DFT results

According to DFT (PBEsol), Ag₅HfMg₄ (space group P4/mmm) has a formation energy per atom of -0.19 eV/atom.

At the DFT (PBEsol) level, Cs2PtIClBr2 (space group Pm) shows a calculated VBM–CBM gap of 1.59 eV.